DFT results

| crystal | theory | remark | hopping rate per path along the step edge, at its foot, at 25 °C [s⁻¹] | hopping rate per path along the step edge, at its foot, at 100 °C [s⁻¹] | hopping rate per path along the step edge, at its foot, at 250 °C [s⁻¹] | hopping rate per path along the step edge, at its foot, at 400 °C [s⁻¹] |
|---|---|---|---|---|---|---|
| single Rh adatom at an A-type step on Rh(111) with Al in every other edge site | transition-state theory on r2SCAN+rVV10 with PBEsol's prefactor | this method missed its lab check on barriers; the slab's magnetism may be an artefact; the added element's arrangement is assumed | 0.13 | 71 | 91000 | 4.8e+06 |